Calculated properties

compound & symmetry & system & method & remark & result \\
\hline
HfRuGe (hafnium ruthenium germanide) & P$\bar{6}$2m, No. 189 & - & DFT-r2SCAN & has imaginary modes & min. phonon freq. (imag. as negative) -83 cm^-1; maximum phonon frequency 300 cm^-1 \\
TlDyS$_{2}$ (thallium dysprosium sulfide) & R$\bar{3}$m, No. 166 & electrons in the conduction band & r2SCAN+SOC & - & highest power factor normalised by the relaxation time at 300 K 16 ×10¹⁰ W/(m K² s); highest power factor normalised by the relaxation time at 600 K 45 ×10¹⁰ W/(m K² s); highest power factor normalised by the relaxation time at 900 K 79 ×10¹⁰ W/(m K² s) \\
Rb2S3 & Cmc21 & - & r2SCAN+rVV10 and r2SCAN & signs depend on the cell's orientation & d15 coefficient -0.7 pC/N; d24 coefficient -4.4 pC/N; d31 coefficient 8.9 pC/N; d32 coefficient -4.7 pC/N; d33 coefficient -3.4 pC/N \\
Y$_{3}$InO$_{6}$ (yttrium indium oxide) & Cmc2$_{1}$, No. 36 & - & DFT-r2SCAN & - & max. thickness-shear k² 5.0 %; highest e$_{31}$,f under substrate clamping 1.20 C/m2; energy harvesting figure of merit in the optimum orientation 9.0 GPa \\